Computed values

DFT (PBEsol) predicts that full-Heusler VRu₂Si (remark: not the ground state) has a lowest optical phonon at the zone centre (negative if imaginary) of 238.5 cm⁻¹.
HISS predicts that Ca₂RhPdGa (Imm2, No. 44) (remark: without LO-TO splitting) has a top optical phonon of 247 cm-1.
PET-OMat-S (machine-learned potential) gives Mg₂Cd₃SeS₄ (Cm, No. 8) a shear modulus (Hill average) of 17.47 GPa, a Young's modulus (Hill average) of 47.10 GPa, a highest zone-centre vibration of the computed cell of 332.8 cm⁻¹, an energy of mixing from Mg2Cd3Se5 and Mg2Cd3S5 in the Cm structure of 10.92 meV/atom, a Poisson's ratio (Hill average) of 0.348 and a longitudinal speed of sound in a polycrystal of 4.417 km/s.
DFT (PBEsol) predicts that MgGa₂SeS₂Te (P1, No. 1) has a mean electronic relative permittivity of 6.791 and a long-wavelength refractive index (mean over directions) of 2.606.
PET-OMAD-S (machine-learned potential) gives Sr₂PdTeO₆ (C2/m, No. 12) a bulk modulus of 112 GPa.
HSE12s gives Ca₂InSn (P4/mmm, No. 123) a calculated band gap of 0.00 eV.
MACE-MPA-0 (machine-learned potential) gives Nb3CuN (Pm-3m) a shear modulus (Hill average) of 61.99 GPa, a Young's modulus (Hill average) of 171.1 GPa, an elastic constant C11 of 394.1 GPa, an elastic constant C12 of 160.4 GPa, an elastic constant C44 of 39.39 GPa and a Poisson's ratio (Hill average) of 0.380.
DFT (PBEsol) predicts that In₃Ga₂AlP₆ (C222, No. 21) has a mean electron mass of 0.11 m_e.